PET-OMat-S (machine-learned potential) run on Rh2MgSi [P4/mmm], neutral Rh-on-Si antisite defect, 32-atom supercell, elemental reference states finished: formation enthalpy = 2.5 eV
r²SCAN+rVV10 run on cementite-type Cr3C finished: ΔEf = 0.1 eV atom⁻¹
MGGAC run on AuVNb2 [P4/mmm], (110)-oriented surface, thickness t = 6.8 Å finished: work function = 4.5 eV
LDA run on Co5RhRu2 [P3m1] (remark: doubtful) finished: electronic DOS in a window of about ±0.4 eV centered on the Fermi energy = 1.262 states/eV per atom, spin polarisation in the vicinity of the Fermi level = -5.31 %, maximum local spin moment = 1.608 μ_B